Calculated properties

Crystal, Case, Functional, Remark, "Lasting ΔE: relaxed slab with Xe and whatever it lost, at rest, minus pristine slab and free Xe [eV]"
Si(100)-(2×1) with Cl-saturated dimers (1 Cl on each dimer Si), "one impact of a neutral 25 eV Xe atom, along the normal, straight-in line passing 1.91 Å from Si (z = −1.2 Å) and 0.14 Å from Si (z = −2.5 Å), z from the top, slab at 0 K", r2SCAN+rVV10 on r2SCAN geometries, "not checked against measurements; not converged with the k-mesh; a longer run might end differently; one trajectory, not a mean", 7.72